Compound  Symmetry  Theory  Formation energy from the elements [eV/atom]
La3SnO  #221  r²SCAN+rVV10  -1.7